Relaxed structures from a DFT study of Sn on C's site next to interstitial C in C (Fd-3m)

They can include metastable forms and reference structures, such as a clean host or a free molecule. Learned potentials proposed many of the starting structures, and made any amorphous part.

A periodic cell (C256Sn), relaxed in r2SCAN:
257
Lattice="-7.1201 7.1201 7.1201 7.1201 -7.1201 7.1201 7.1201 7.1201 -7.1201" pbc="T T T"
C 7.085 5.382 -5.344
C 6.225 4.457 -4.454
C 4.446 6.232 -4.447
C 6.215 8.02 -4.447
C 4.447 9.788 -4.447
C 5.337 5.339 -3.562
C 3.563 7.126 -3.555
C 5.331 8.902 -3.556
C 4.451 4.438 -2.683
C 8.004 4.461 -2.679
C 2.683 6.24 -2.668
C 6.225 6.231 -2.674
C 4.448 8.012 -2.666
C 2.67 9.794 -2.669
C 5.345 3.545 -1.798
C 1.79 3.564 -1.781
C 8.899 3.562 -1.79
C 3.566 5.32 -1.796
C 7.119 5.334 -1.79
C 1.789 7.129 -1.768
C 5.335 7.111 -1.782
C 3.558 8.904 -1.773
C 10.623 1.747 -1.727
C 2.667 0.904 -0.9
C 13.334 0.895 -0.887
C 0.913 2.671 -0.867
C 4.453 2.665 -0.901
C 8.012 2.664 -0.897
C 11.567 2.669 -0.881
C 2.675 4.438 -0.895
C 6.235 4.42 -0.914
C 0.898 6.238 -0.881
C 4.454 6.183 -0.92
C 2.686 8.016 -0.874
C 6.223 7.999 -0.886
C 4.424 9.801 -0.882
C 9.744 0.883 -0.848
C 3.555 0.027 -0.016
C 7.118 0.011 0
C 10.667 -0.012 0.02
C 1.787 1.788 0.008
C 5.343 1.782 -0.009
C 8.881 1.775 0.018
C 12.451 1.782 0.004
C 3.563 3.546 -0.005
C 7.128 3.543 -0.012
C -0.002 3.564 0.011
C 1.777 5.318 -0.002
C 5.355 5.282 -0.034
C 3.57 7.04 -0.031
C 0.011 7.129 0.01
C 7.136 7.094 -0.02
C 1.778 8.935 -0.001
C 5.315 8.88 0.027
C 6.279 6.115 0.839
C 2.545 10.027 0.766
C 6.234 -0.858 0.882
C 9.783 -0.895 0.902
C 13.326 -0.872 0.893
C 2.653 -0.845 0.874
C 0.879 0.904 0.888
C 4.45 0.903 0.883
C 8.003 0.896 0.9
C 11.559 0.891 0.896
C 2.673 2.665 0.894
C 6.235 2.661 0.885
C 9.792 2.664 0.893
C 0.884 4.438 0.896
C 4.456 4.418 0.881
C 8.033 4.419 0.882
C -0.888 6.24 0.904
C 2.663 6.178 0.884
C 4.525 7.79 0.862
C 0.905 8.016 0.907
C -0.89 9.794 0.891
C 0.832 11.643 0.879
C 5.441 6.94 1.705
C 3.455 9.584 1.676
C 10.677 -1.783 1.787
C 3.541 -1.707 1.762
C 7.139 -1.74 1.781
C 1.763 0.027 1.776
C 5.341 0.022 1.777
C 8.903 0.01 1.787
C 12.445 0.01 1.782
C -0.012 1.784 1.781
C 3.56 1.784 1.781
C 7.12 1.779 1.784
C 10.679 1.78 1.783
C 1.774 3.546 1.784
C 5.345 3.541 1.776
C 8.914 3.545 1.778
C -0.017 5.32 1.786
C 3.56 5.293 1.781
C 7.156 5.282 1.765
C 1.748 7.04 1.791
C -1.776 7.126 1.784
C 0.006 8.904 1.779
C -1.782 10.677 1.785
C 1.695 10.799 1.752
C 3.664 8.302 1.884
C 6.419 7.791 2.467
C 0.898 9.801 2.645
C 9.792 -2.667 2.673
C 6.259 -2.592 2.667
C 2.597 -2.549 2.676
C 4.446 -0.851 2.667
C 8.024 -0.866 2.674
C 0.858 -0.848 2.67
C 2.663 0.903 2.671
C 6.233 0.901 2.674
C 9.794 0.895 2.674
C 0.878 2.665 2.674
C 4.451 2.662 2.672
C 8.017 2.664 2.672
C -0.903 4.438 2.672
C 2.66 4.418 2.676
C 6.244 4.416 2.667
C 4.466 6.137 2.687
C -2.668 6.232 2.667
C 0.86 6.183 2.675
C 8.056 6.178 2.662
C 2.641 7.79 2.746
C -0.887 8.012 2.669
C -2.668 9.788 2.667
Sn 5.229 8.896 3.45
C 7.171 7.057 3.528
C 1.806 8.88 3.536
C 7.164 -3.498 3.576
C 3.501 -3.374 3.585
C 8.92 -1.755 3.564
C 1.738 -1.715 3.56
C 5.347 -1.729 3.568
C -0.019 0.019 3.56
C 3.556 0.022 3.562
C 7.128 0.017 3.566
C 1.771 1.782 3.564
C 5.342 1.782 3.563
C 8.905 1.782 3.564
C -0.019 3.545 3.566
C 3.556 3.541 3.566
C 7.126 3.547 3.559
C -3.556 3.557 3.559
C -1.783 5.339 3.557
C 1.745 5.282 3.576
C 5.348 5.289 3.568
C -0.003 7.111 3.556
C -1.776 8.902 3.551
C 0.005 10.682 3.551
C 3.484 6.94 3.662
C 8.046 -2.628 4.449
C 8.01 4.448 4.441
C -2.675 4.457 4.446
C -0.894 6.231 4.446
C 6.224 6.205 4.445
C -2.668 8.02 4.436
C 0.893 7.999 4.444
C -0.885 9.785 4.436
C 2.672 9.798 4.436
C 4.447 -2.592 4.48
C 2.661 -0.858 4.454
C 6.238 -0.862 4.459
C 0.879 0.896 4.454
C 4.453 0.901 4.453
C 8.018 0.899 4.458
C -0.905 2.665 4.456
C 2.664 2.661 4.456
C 6.232 2.666 4.452
C 0.866 4.42 4.456
C 4.446 4.416 4.465
C 2.618 6.115 4.5
C 6.371 -4.277 4.592
C 4.246 7.791 4.64
C 7.128 -1.756 5.349
C 1.779 0.011 5.339
C 5.346 0.017 5.349
C -0.012 1.777 5.347
C 3.564 1.779 5.341
C 7.12 1.787 5.341
C 1.768 3.543 5.349
C 5.338 3.547 5.347
C -1.79 3.562 5.346
C 8.896 3.577 5.326
C -0.01 5.334 5.34
C 7.115 5.338 5.336
C -3.565 5.382 5.305
C -1.78 7.139 5.322
C -3.56 8.904 5.329
C 0.006 8.897 5.329
C 7.147 -5.314 5.367
C 5.355 -3.498 5.385
C 3.56 -1.74 5.36
C 3.544 5.282 5.377
C 1.759 7.094 5.357
C 5.307 7.057 5.391
C 2.676 -2.666 6.226
C 0.898 -0.898 6.216
C 4.453 -0.866 6.245
C 2.679 0.896 6.224
C 6.237 0.899 6.238
C 0.883 2.664 6.233
C 4.451 2.664 6.238
C 8 2.682 6.221
C 6.22 4.448 6.231
C -4.462 4.523 6.172
C -0.9 4.461 6.225
C 0.875 6.222 6.239
C -2.671 6.272 6.199
C -0.887 8.016 6.22
C 6.228 -2.628 6.266
C 2.661 4.419 6.253
C 4.441 6.178 6.276
C -3.589 3.679 7.036
C 7.105 -7.106 7.116
C 3.56 -3.559 7.12
C 1.788 -1.788 7.114
C 5.344 -1.755 7.14
C 3.566 0.01 7.124
C 1.798 1.775 7.102
C 5.343 1.782 7.126
C 3.557 3.545 7.135
C -0.011 3.562 7.12
C 7.105 3.577 7.117
C 1.773 5.332 7.129
C 5.328 5.321 7.144
C -5.361 5.386 7.1
C -1.781 5.405 7.079
C -2.665 4.572 7.938
C 6.223 -4.448 8.013
C 4.452 -2.667 8.013
C 2.681 -0.895 8.004
C 0.931 0.883 7.965
C 4.453 0.895 8.014
C -0.905 2.678 8.012
C 2.672 2.664 8.013
C 4.447 4.437 8.025
C 0.885 4.454 8.017
C 0.052 1.747 8.844
C -1.756 3.746 8.842
C 5.332 -3.564 8.902
C 3.566 -1.783 8.898
C 1.799 -0.012 8.888
C 3.562 1.78 8.899
C 1.779 3.561 8.901
C -2.826 3.169 9.635
C 2.684 -2.683 9.788
C 2.676 0.891 9.78
C 0.898 2.669 9.788
C 1.803 -1.799 10.669
C 3.562 0.01 10.666
C 1.783 1.782 10.672
C 3.562 3.556 10.673
C 2.673 -0.872 11.547
C 0.892 0.895 11.555
C 2.672 2.672 11.564
C 1.775 0.014 12.446
C 0.875 -0.867 13.336

A periodic cell (C256Sn, charge -1, net moment 1 μB), relaxed in r2SCAN:
257
Lattice="-7.1201 7.1201 7.1201 7.1201 -7.1201 7.1201 7.1201 7.1201 -7.1201" pbc="T T T"
C 5.344 7.108 -5.337
C 7.996 6.238 -4.451
C 6.228 4.436 -4.434
C 4.454 6.231 -4.445
C 7.117 3.555 -3.551
C 5.342 5.338 -3.556
C 3.58 7.141 -3.559
C 3.552 3.561 -3.549
C 6.226 2.667 -2.666
C 9.784 2.668 -2.666
C 4.453 4.457 -2.665
C 8.007 4.452 -2.672
C 6.233 6.232 -2.672
C 2.703 6.276 -2.67
C 4.465 8.021 -2.673
C 2.681 9.785 -2.672
C 2.657 2.68 -2.645
C 3.55 1.783 -1.779
C 7.116 1.78 -1.779
C 5.339 3.556 -1.785
C 8.901 3.56 -1.781
C 1.854 3.678 -1.755
C 7.121 5.336 -1.787
C 3.592 5.381 -1.775
C 5.354 7.129 -1.781
C 1.797 7.15 -1.775
C 3.572 8.905 -1.78
C 1.785 10.666 -1.782
C 10.628 1.745 -1.724
C 6.225 0.895 -0.895
C 4.446 2.674 -0.891
C 8.007 2.664 -0.892
C 6.23 4.436 -0.905
C 2.722 4.52 -0.881
C 4.472 6.247 -0.893
C 0.906 6.28 -0.872
C 2.681 8.025 -0.887
C 2.676 11.556 -0.893
C 0.896 13.297 -0.882
C 9.748 0.883 -0.844
C 0.989 2.901 -0.789
C 7.111 0.011 -0.005
C 1.766 1.814 -0.013
C 5.334 1.782 -0.006
C 8.881 1.775 0.019
C 7.121 3.544 -0.015
C 3.569 3.576 0.002
C 5.35 5.319 -0.024
C 8.906 5.331 -0.009
C 1.798 5.387 0.02
C 3.575 7.135 0.006
C 0.004 7.15 0.018
C 1.773 8.909 -0.006
C -0.004 10.666 0.007
C 1.781 12.437 0.003
C -0.016 14.156 0.037
C 0.023 3.677 0.076
C 6.236 6.176 0.844
C 6.225 -0.863 0.873
C 9.78 -0.898 0.905
C 0.869 0.892 0.871
C 4.44 0.899 0.88
C 7.999 0.897 0.896
C 11.578 0.878 0.885
C -0.867 2.68 0.878
C 2.67 2.68 0.891
C 6.227 2.664 0.882
C 9.797 2.664 0.887
C 4.456 4.447 0.888
C 8.017 4.418 0.866
C 0.898 4.52 0.943
C -0.892 6.276 0.925
C 2.683 6.253 0.905
C 0.892 8.025 0.903
C 4.466 8.014 0.891
C -0.894 9.785 0.903
C 2.649 9.789 0.871
C 0.885 11.556 0.898
C -0.893 13.298 0.924
C 7.135 5.28 1.742
C 5.373 7.058 1.73
C 3.551 -1.758 1.773
C 10.68 -1.787 1.791
C 7.116 -1.735 1.758
C 1.768 0.009 1.767
C 5.331 0.019 1.77
C 8.899 0.012 1.781
C 0 1.783 1.771
C 3.553 1.788 1.775
C 7.114 1.78 1.779
C 10.692 1.776 1.772
C 5.339 3.548 1.773
C 8.912 3.542 1.771
C -1.771 3.561 1.773
C 1.78 3.576 1.79
C 3.563 5.338 1.785
C 0.003 5.381 1.814
C -1.781 7.141 1.801
C 1.785 7.135 1.796
C -0.001 8.905 1.793
C 3.539 8.927 1.761
C -1.788 10.664 1.8
C 1.771 10.682 1.783
C -0.008 12.436 1.8
C 6.434 7.788 2.472
C 6.232 -2.582 2.637
C 8.061 6.113 2.619
C 9.794 -2.659 2.681
C 2.637 -2.632 2.674
C 4.439 -0.858 2.661
C 8.019 -0.855 2.665
C -0.889 0.891 2.665
C 2.659 0.899 2.661
C 6.225 0.902 2.667
C 9.801 0.897 2.666
C -2.656 2.665 2.664
C 0.887 2.674 2.667
C 4.444 2.666 2.666
C 8.015 2.662 2.665
C 2.666 4.447 2.678
C 6.232 4.417 2.656
C 9.813 4.419 2.665
C -0.887 4.457 2.674
C -2.667 6.231 2.675
C 0.886 6.247 2.694
C 4.455 6.205 2.676
C -0.894 8.021 2.687
C 2.669 8.014 2.688
C -2.678 9.785 2.686
C 0.888 9.791 2.679
C 3.523 -3.505 3.545
C 7.172 -3.344 3.54
C 8.934 5.28 3.545
C 7.201 6.942 3.458
C 1.76 -1.756 3.556
C 5.329 -1.723 3.551
C 8.946 -1.709 3.561
C -0.005 0.005 3.555
C 3.548 0.019 3.553
C 7.122 0.024 3.559
C -1.771 1.781 3.556
C 1.772 1.782 3.555
C 5.335 1.783 3.557
C 8.909 1.782 3.557
C -3.542 3.544 3.554
C 3.551 3.548 3.561
C 7.123 3.541 3.555
C -0.006 3.556 3.561
C -1.778 5.338 3.563
C 1.754 5.319 3.572
C 5.332 5.291 3.554
C -3.559 7.108 3.566
C -0.003 7.129 3.575
C 3.509 7.058 3.595
C -1.786 8.901 3.571
C 1.778 8.901 3.57
C 8.088 -2.538 4.442
C 2.652 -0.863 4.447
C 0.884 0.895 4.446
C 4.445 0.902 4.446
C -0.888 2.667 4.448
C 2.66 2.664 4.448
C 6.227 2.662 4.448
C -2.656 4.436 4.45
C 8.019 4.419 4.445
C 6.213 6.139 4.435
C -4.418 6.178 4.449
C 4.416 -2.582 4.454
C 6.232 -0.848 4.454
C 8.017 0.905 4.45
C 0.873 4.436 4.452
C 4.434 4.417 4.453
C -0.894 6.232 4.454
C 2.622 6.176 4.457
C -2.676 8.011 4.452
C 0.883 8.01 4.461
C 6.368 -3.879 4.589
C 4.25 7.788 4.655
C 3.536 -1.735 5.338
C 1.774 0.011 5.333
C 5.337 0.024 5.344
C 0 1.78 5.338
C 3.558 1.78 5.336
C 7.118 1.785 5.34
C 1.763 3.544 5.343
C 5.333 3.541 5.344
C -1.773 3.555 5.339
C -3.542 5.316 5.334
C -0.008 5.336 5.343
C 7.118 5.294 5.34
C -5.305 7.036 5.326
C -1.786 7.125 5.337
C 7.186 -4.652 5.408
C 5.318 -3.344 5.394
C 7.14 -1.699 5.362
C 3.521 5.28 5.357
C 5.236 6.942 5.423
C 1.76 7.107 5.353
C 4.466 -4.443 6.225
C 2.674 -2.666 6.223
C 0.895 -0.895 6.219
C 4.444 -0.855 6.24
C -0.881 0.89 6.225
C 2.675 0.897 6.221
C 6.229 0.905 6.238
C -2.663 2.671 6.229
C 0.886 2.664 6.228
C 4.443 2.662 6.236
C 8.006 2.665 6.228
C 2.645 4.418 6.239
C 6.223 4.419 6.24
C -0.893 4.453 6.229
C -2.673 6.238 6.218
C 0.877 6.225 6.236
C -4.47 8.012 6.211
C 6.22 -2.538 6.309
C 4.397 6.113 6.283
C 6.173 7.787 6.263
C 5.369 -5.365 7.089
C 3.572 -3.559 7.119
C 0.012 -0.013 7.101
C 3.56 0.012 7.121
C -1.772 1.781 7.119
C 1.797 1.775 7.103
C 5.335 1.783 7.13
C 3.55 3.542 7.133
C -3.558 3.562 7.112
C -0.003 3.56 7.123
C 1.77 5.331 7.127
C -1.785 5.364 7.102
C -3.575 7.129 7.11
C 3.543 7.092 7.141
C 5.339 -1.709 7.167
C 5.323 5.28 7.156
C 4.459 -2.659 8.016
C 2.683 -0.898 8.002
C 0.934 0.883 7.97
C 4.445 0.897 8.023
C -0.888 2.668 8.005
C 2.666 2.664 8.019
C 4.444 4.419 8.035
C -2.667 4.488 7.979
C 0.882 4.454 8.016
C -4.46 6.236 8.002
C 0.054 1.745 8.849
C 3.569 -1.787 8.901
C 1.799 -0.028 8.885
C 3.551 1.776 8.914
C -1.796 3.615 8.864
C 1.777 3.561 8.914
C -2.801 2.827 9.661
C 2.663 0.878 9.8
C 0.884 2.677 9.808
C 1.748 1.755 10.711
Sn -1.622 1.765 10.84
C 0.921 0.667 11.514
C -0.149 1.18 12.313
